Simulation summary

PET-OMat-S (machine-learned potential) gives cubic Ag2O (Pn-3m) a lowest optical phonon at the zone centre (negative if imaginary) of 29.22 cm⁻¹. GGA-PBE gives AgIn (P-6m2) (+2.25% strain along the [11-20] axis, no transverse cell relaxation) a lowest optical phonon at the zone centre (negative if imaginary) of 63.02 cm⁻¹. PET-MAD-S 1.6 (machine-learned potential) gives K2CaNI (P4/mmm) a lowest optical phonon at the zone centre (negative if imaginary) of -63.94 cm⁻¹. LDA predicts that LaAsO4 (I4_1/amd) (at a pressure of 12 GPa) has a lowest optical phonon at the zone centre (negative if imaginary) of -92.31 cm⁻¹, a mean electronic relative permittivity of 3.755, a long-wavelength refractive index (mean over directions) of 1.938 and a birefringence (extraordinary less ordinary index) of 0.074. PET-OMAD-S+D3(BJ) (machine-learned potential) gives a sheet of MgCdCl4 (+1% uniaxial strain in its plane, at right angles to a shortest lattice vector) a lowest optical phonon at the zone centre (negative if imaginary) of 67.79 cm⁻¹. rVV10 predicts that Zr4S2Se3Te3 (P3m1) has a lowest optical phonon at the zone centre (negative if imaginary) of 10.47 cm⁻¹. MACE-MPA-0 (machine-learned potential) gives In2CTe (R3m) (under biaxial strain of +2% in the (0001) plane, other dimensions fixed) a lowest optical phonon at the zone centre (negative if imaginary) of 45.61 cm⁻¹. MACE-MPA-0 (machine-learned potential) gives Cd3Mn2Te5 (R-3m) (remark: not the ground state) a lowest optical phonon at the zone centre (negative if imaginary) of 13.05 cm⁻¹.